First-principles data

According to DFT-PBEsol, lanthanum on the niobium site (LaNb) in cubic Laves phase NbCo₂ (1 in 8) has a density of states within about 0.4 eV of the Fermi energy of 1.398 states/eV per atom.
At the DFT-r2SCAN level, iron on the nickel site (FeNi) in intermetallic Mg₂NiAu₄ in #139 (1 in 4) shows a density of states within about 0.4 eV of the Fermi energy of 0.308 states/eV per atom, an electron spin polarization in an energy window around E_F of 0.10 %, a total spin moment per cell of 2.514 Bohr magnetons and a highest spin magnetic moment among all atomic sites of 2.881 Bohr magnetons.
According to AM05, Ca2HfPt7P3 in F222 has a density of states within about 0.4 eV of the Fermi energy of 0.337 states/eV per atom.
According to DFT-HSE06, ordered Ba₀.₅Sr₁.₅Si₃ in #38 has a density of states within about 0.4 eV of the Fermi energy of 0.366 states/eV per atom.
According to rVV10, a neutral W-on-Te antisite (site 1 of 2) in NbW2S4Te2 in P1 (36-atom cell) has a density of states within about 0.4 eV of the Fermi energy of 0.313 states/eV per atom.
At the DFT-PBEsol level, intermetallic YNiAlGa in #36 shows a density of states within about 0.4 eV of the Fermi energy of 0.452 states/eV per atom, a Voigt–Reuss–Hill shear modulus of 56.65 GPa, a VRH Young's modulus of 142.9 GPa, an energy of mixing ΔE_mix (reference states: YNiGa₂ and YNiAl₂, both in space group Cmcm) of -0.972 meV/atom, a ν_H of 0.261 and a polycrystalline longitudinal sound velocity of 5.421 km/s.
According to LAK, iridium on the germanium site (IrGe) in A15 triniobium germanide (12.5% Ir) has a density of states within about 0.4 eV of the Fermi energy of 0.872 states/eV per atom.
According to DFT-PBEsol, a neutral Cu vacancy (next to 12 Cu) in RhCu7 in Fm-3m (32-atom cell) (remark: doubtful: the k-mesh, or the interpolation on it, may be too coarse) has a density of states within about 0.4 eV of the Fermi energy of 0.521 states/eV per atom.